First-principles data

silylated SiO₂ (α-cristobalite, (101) face) with 2.4 –OSi(CH₃)₃ and 2.4 residual OH per nm², O atom (in a molecule with no bond to the surface; bonded to S; one of 2 alike) of intact adsorbed MeSO3H, areal coverage of 0.61 per square nanometer by PBEsol ΔSCF on r2SCAN+rVV10 geometries (remark: its lab check passed, but had no case like this; one of several forms of this termination) => EB(O 1s) (adsorbate-free surface E_vac = 0, calibrated to one experimental line) 537.26 eV, binding energy offset of the oxygen 1s photoemission peak from the substrate's own peak 0.03 eV
bare m-HfO₂(1̄11) surface, surface O atom (bonded to 3 Hf, and to Ga of the adsorbate; 0.3 Å below the adsorbate-free surface's top heavy atom) beside the adsorbed product of the step GaEt3 → GaEt2* + Et*, areal coverage of 0.76 per square nanometer by PBEsol ΔSCF on r2SCAN+rVV10 geometries (remark: its lab check passed, but had no case like this; the product may have lower forms) => EB(O 1s) (adsorbate-free surface E_vac = 0, calibrated to one experimental line) 535.63 eV, binding energy offset of the oxygen 1s photoemission peak from the substrate's own peak -0.02 eV